Computed values

ordered In0.5Al0.5Cl3 (C2), under uniaxial strain of +0.5% in the [100] direction by EV93 → median photon energy of the optical transitions 9.824 eV
NaScS2O8 (C2/m) by GGA-PBEsol → median photon energy of the optical transitions 10.47 eV
SiNH6F (R3m), at 1 GPa by HSE06+BSE → median photon energy of the optical transitions 8.691 eV
PdSrH6 (R-3m) by HSE06+BSE → median photon energy of the optical transitions 4.630 eV